DFT results

Within HSE06, Ca_C in 3C-carborundum is found to have a distance between Ca and its nearest neighbor Si in the +4 charge state of 2.42 angstrom, a displacement of Ca from the lattice site in charge state +4 of 0.94 angstrom, a distance between Ca and its nearest neighbor Si in the +3 charge state of 2.43 angstrom, a displacement of Ca from the lattice site in charge state +3 of 0.98 angstrom, a distance between Ca and its nearest neighbor Si in the +2 charge state of 2.44 angstrom and a displacement of Ca from the lattice site in charge state +2 of 1.00 angstrom.